{"compound": "(0001)-oriented wurtzite Al0.67Sc0.33N between shorted (111)-oriented aluminum electrodes", "system": "8 cation planes thick, ordered alloy with zigzag chains of the rarer cation, fcc Al strained to fit the film, abrupt single-domain model, with 1/3 N removed for each outermost cation at its top interface, polarized away from the top interface", "method": "r2SCAN+rVV10", "remark": "not checked against measurements; an electrode reconstructed in the reference capacitor; includes any change in the interface's reconstruction", "energy change from the stoichiometric interface (relative to N2 at 0 K, uncorrected) [eV per N removed]": 3.59}